DFT results

At the DFT-LDA level, Y,V co-doped antipolar orthorhombic Pbca Hf₀.₅Zr₀.₅O₂ with 9.38% Y and 9.38% V on the cation sites (zero external stress, random alloy modelled by one Hf₁₃Zr₁₃Y₃V₃O₆₄ SQS) (remark: not checked against measurements; the polar phase is strongly distorted) shows a total energy difference with respect to the polar Pca2_1 polymorph of 2.4 meV per formula unit.
According to r2SCAN meta-GGA, Se-substituted tetragonal Hf₀.₅Zr₀.₅O₂ (P42/nmc) with Se on 3.12% of the anion sites (zero external stress, random alloy modelled by one Hf₁₆Zr₁₆O₆₂Se₂ SQS) (remark: the same calculation in r2SCAN+rVV10 missed its lab check; the tetragonal cell is distorted, and is tetragonal only on average) has a total energy difference with respect to the polar Pca2_1 polymorph of 22.6 meV per formula unit.
According to DFT (PBEsol), Sr,W co-doped antipolar orthorhombic Pbca HfO₂ with 3.12% Sr and 3.12% W on the cation sites (zero external stress, random alloy modelled by one Hf₃₀SrWO₆₄ SQS) (remark: not checked against measurements) has a total energy difference with respect to the polar Pca2_1 polymorph of -18.1 meV per formula unit.
According to HSE06 on r2SCAN+rVV10 geometries, P21/c HfO₂ with Se substituting for 1.56% of the anions (fully relaxed Hf₃₂O₆₃Se supercell) (remark: not checked against measurements) has a total energy difference with respect to the polar Pca2_1 polymorph of -72.0 meV per formula unit.
At the r2SCAN meta-GGA level, Y,V co-doped antipolar orthorhombic Pbca ZrO₂ with 3.12% Y and 3.12% V on the cation sites (zero external stress, random alloy modelled by one Zr₃₀YVO₆₄ SQS) (remark: not checked against measurements) shows a total energy difference with respect to the polar Pca2_1 polymorph of 1.2 meV per formula unit.
At the DFT-LDA level, tetragonal (P42/nmc) ZrO₂ co-doped with 9.38 at.% Y and 9.38 at.% V (cation basis) (zero external stress, random alloy modelled by one Zr₂₆Y₃V₃O₆₄ SQS) (remark: the same calculation in r2SCAN+rVV10 missed its lab check; the polar phase is strongly distorted) shows a total energy difference with respect to the polar Pca2_1 polymorph of -50.5 meV per formula unit.
At the r2SCAN meta-GGA level, Ge,Ti co-doped antipolar orthorhombic Pbca ZrO₂ with 3.12% Ge and 3.12% Ti on the cation sites (zero external stress, random alloy modelled by one Zr₃₀GeTiO₆₄ SQS) (remark: not checked against measurements) shows a total energy difference with respect to the polar Pca2_1 polymorph of 8.0 meV per formula unit.
According to DFT (PBEsol), antipolar orthorhombic (Pbca) Hf0.5Zr0.5O2 with La on 12.5% of the cation sites and W on 6.25% of the cation sites (stress-free, one quasi-random Hf13Zr13La4W2O64 cell) (remark: not checked against measurements) has a total energy difference with respect to the polar Pca2_1 polymorph of 3.7 meV per formula unit.
According to DFT (PBEsol), t-Hf₀.₂₅Zr₀.₇₅O₂:Gd (P42/nmc) with 6.25% Gd on the cation sublattice and 1.56% charge-compensating V_O on the O sublattice (zero external stress, random alloy modelled by one Zr₂₃Hf₇Gd₂O₆₃ SQS) (remark: the same calculation in r2SCAN+rVV10 missed its lab check) has a total energy difference with respect to the polar Pca2_1 polymorph of 6.4 meV per formula unit.
According to r2SCAN+rVV10, Ca,Nb co-doped antipolar orthorhombic Pbca HfO₂ with 6.25% Ca and 12.5% Nb on the cation sites (zero external stress, random alloy modelled by one Hf₂₆Nb₄Ca₂O₆₄ SQS) (remark: not checked against measurements) has a total energy difference with respect to the polar Pca2_1 polymorph of -17.2 meV per formula unit.
At the HSE06 on r2SCAN+rVV10 geometries level, antipolar o-HfO₂ (Pbca) doped with 6.25 cat.% Al and with H on 3.12% of the anion sites (zero external stress, random alloy modelled by one Hf₃₀Al₂O₆₂H₂ SQS) (remark: not checked against measurements) shows a total energy difference with respect to the polar Pca2_1 polymorph of 8.4 meV per formula unit.
According to DFT-LDA, monoclinic (P21/c) HfO2 with Sr on 3.12% of the cation sites, compensating vacancies on 1.56% of the O sites and uncompensated vacancies on 1.56% of the O sites (stress-free, one quasi-random Hf31SrO62 cell) (remark: not checked against measurements) has a total energy difference with respect to the polar Pca2_1 polymorph of -31.1 meV per formula unit.
According to HSE06 on r2SCAN+rVV10 geometries, antipolar o-ZrO₂ (Pbca) doped with 3.12 cat.% La and with Cl on 1.56% of the anion sites (zero external stress, random alloy modelled by one Zr₃₁LaO₆₃Cl SQS) (remark: not checked against measurements) has a total energy difference with respect to the polar Pca2_1 polymorph of -8.7 meV per formula unit.
According to r2SCAN meta-GGA, Sc,Mo co-doped antipolar orthorhombic Pbca ZrO₂ with 12.5% Sc and 6.25% Mo on the cation sites (zero external stress, random alloy modelled by one Zr₂₆Sc₄Mo₂O₆₄ SQS) (remark: not checked against measurements) has a total energy difference with respect to the polar Pca2_1 polymorph of 2.2 meV per formula unit.
According to r2SCAN meta-GGA, the nonpolar Pbcn phase of Hf₀.₅Zr₀.₅O₂ with 3.12% cation-site La and 1.56% anion-site F substitution (zero external stress, random alloy modelled by one Zr₁₆Hf₁₅LaO₆₃F SQS) (remark: not checked against measurements) has a total energy difference with respect to the polar Pca2_1 polymorph of 41.6 meV per formula unit.
At the DFT (PBEsol) level, tetragonal (P42/nmc) Hf₀.₅Zr₀.₅O₂ co-doped with 3.12 at.% Sr and 6.25 at.% Ta (cation basis) (zero external stress, random alloy modelled by one Zr₁₅Hf₁₄Ta₂SrO₆₄ SQS) (remark: the same calculation in r2SCAN+rVV10 missed its lab check; the tetragonal cell is distorted, and is tetragonal only on average) shows a total energy difference with respect to the polar Pca2_1 polymorph of 32.6 meV per formula unit.